DFT results

RhCs2O3 (Immm) | r²SCAN | volume 22 A^3/atom